Computed values

Task: estimate the r²SCAN+D3(BJ) result for Na₂YScSeS₃ [Pm] (remark: doubtful: it includes the strain energy of another functional's geometry).
Answer: mixing energy relative to Na₂YScSe₄ and Na₂YScS₄ in the P2/m structure 2.145 meV/atom